First-principles data

intermetallic Mg12Ag2AlGa in Cmmm by DFT (LDA) => D(E) averaged from about 0.4 eV below to about 0.4 eV above EF 0.377 states/eV per atom
intermetallic SrPdSn2 in Pnma by MGGAC (remark: doubtful) => D(E) averaged from about 0.4 eV below to about 0.4 eV above EF 0.371 states/eV per atom
In7Pb5 in Pmm2, +0.75% biaxial strain in the (001) plane by r²SCAN+SOC => D(E) averaged from about 0.4 eV below to about 0.4 eV above EF 0.452 states/eV per atom, average in-plane stress (tensile positive) 0.325 GPa
intermetallic Fe10MnCo in P-1 by DFT-HSE06 => D(E) averaged from about 0.4 eV below to about 0.4 eV above EF 0.383 states/eV per atom, spin polarization P close to the Fermi level -41.77 %, maximum site-projected spin moment 3.935 μ_B
Zr3PdNi3P4 (zirconium palladium nickel phosphide) in Pm by DFT-PBEsol => D(E) averaged from about 0.4 eV below to about 0.4 eV above EF 0.367 states/eV per atom
Gd3TiO in P-4m2 by DFT-PBEsol (remark: doubtful) => D(E) averaged from about 0.4 eV below to about 0.4 eV above EF 1.144 states/eV per atom, Voigt–Reuss–Hill shear modulus 42.65 GPa, Hill Young's modulus EH 107.8 GPa, elastic stiffness c11 118.8 GPa, elastic stiffness c12 49.48 GPa, elastic stiffness c13 55.17 GPa
intermetallic HfCuPb in Pnma, +2% biaxial strain in the (100) plane, other dimensions held by WC => D(E) averaged from about 0.4 eV below to about 0.4 eV above EF 0.542 states/eV per atom
Y2V2O7 in Fd-3m by DFT-PBEsol => D(E) averaged from about 0.4 eV below to about 0.4 eV above EF 0.478 states/eV per atom, spin polarization P close to the Fermi level 97.81 %, maximum site-projected spin moment 1.005 μ_B